formula  system  theory  remark  total electron-impact ionization cross section Q_ion(12 eV) [Å²]  total electron-impact ionization cross section Q_ion(15 eV) [Å²]  total electron-impact ionization cross section Q_ion(20 eV) [Å²]  total electron-impact ionization cross section Q_ion(30 eV) [Å²]  total electron-impact ionization cross section Q_ion(50 eV) [Å²]  total electron-impact ionization cross section Q_ion(70 eV) [Å²]
gaseous Si(OMe)4  name: tetramethoxysilane  binary-encounter-Bethe (BEB) theory on G0W0 levels//ωB97X-D3(BJ)  not checked against measurements  0.291  1.91  6.21  13.1  19.5  21.3
gaseous PtOCl2  name: dichlorooxoplatinum  binary-encounter-Bethe (BEB) theory on G0W0 levels//ωB97X-D3(BJ)  not checked against measurements; a ground state's spin is unsure  0.222  1.76  4.90  9.21  12.8  13.6
gaseous GeCl3(NHMe)  name: trichloro(methylamino)germane  binary-encounter-Bethe (BEB) theory on G0W0 levels//ωB97X-D3(BJ)  not checked against measurements  0.216  2.25  6.63  12.7  17.5  18.4
gaseous c-C3H6  name: cyclopropane  binary-encounter-Bethe (BEB) theory on G0W0 levels//ωB97X-D3(BJ)  not checked against measurements  0.197  1.05  2.80  5.63  7.89  8.34
gaseous GaF3(py)  name: trifluoro(pyridine)gallium  binary-encounter-Bethe (BEB) theory on G0W0 levels//ωB97X-D3(BJ)  not checked against measurements  0.0899  1.06  4.31  9.95  15.7  17.6
gaseous PdOCl  name: chlorooxopalladium  binary-encounter-Bethe (BEB) theory on G0W0 levels//ωB97X-D3(BJ)  not checked against measurements  0.262  1.52  3.83  6.96  9.60  10.3
gaseous 2-C4F8  name: (E)-octafluoro-2-butene  binary-encounter-Bethe (BEB) theory on G0W0 levels//ωB97X-D3(BJ)  not checked against measurements  0.0214  0.237  1.61  5.94  11.2  13.6
gaseous YCl3(thf)  name: trichloro(tetrahydrofuran)yttrium  binary-encounter-Bethe (BEB) theory on G0W0 levels//ωB97X-D3(BJ)  not checked against measurements  0.670  4.20  10.2  18.6  25.3  26.7
gaseous Al(NCO)3  name: tris(isocyanato)aluminium  binary-encounter-Bethe (BEB) theory on G0W0 levels//ωB97X-D3(BJ)  not checked against measurements  0.0649  1.21  3.90  8.87  13.7  15.3